Simulation summary

IrTaBaO6 (#149) | PBEsol (remark: doubtful) | mean distance to the nearest neighbour 2.054 Å | mean distance from the Ir site to its 6 nearest neighbours 1.975 Å